{"compound": "La3AsS3", "space_group": "R3c, no. 161", "system": "(10-10) facet", "method": "r2SCAN", "surface formation energy [J/m^2]": 0.84}
{"compound": "Zr4BN", "space_group": "P-4m2, no. 115", "system": "(110) facet", "method": "r2SCAN", "surface formation energy [J/m^2]": 1.68}